First-principles data

| formula | symmetry | system | theory | remark | highest Γ-point phonon frequency [1/cm] |
|---|---|---|---|---|---|
| monoclinic In3GaS4Te2 | Cm | - | r2SCAN meta-GGA | without LO-TO splitting | 382 |
| monoclinic Sr2Hf3S8 | C2/m | - | PET-MAD-S 1.6 (machine-learned potential) | without LO-TO splitting | 358 |
| HfZrTa2Ge2 | I4mm | +1% uniaxial strain along [110] | MACE-MPA-0 (machine-learned potential) | without LO-TO splitting | 225 |
| HfCuAg | I4mm | - | GGA-PBEsol | without LO-TO splitting | 180 |
| herzenbergite (SnS) | - | -1.2% equibiaxial strain in (010) | PET-OMat-S (machine-learned potential) | without LO-TO splitting | 276 |
| trigonal Al3AsSb2 | P3m1 | - | r2SCAN meta-GGA | without LO-TO splitting | 361 |
| orthorhombic NbMoCo2 | Cmmm | - | MACE-MPA-0 (machine-learned potential) | without LO-TO splitting | 234 |
| trigonal CaBe2P2 | P-3m1 | - | GGA-PBEsol | without LO-TO splitting | 521 |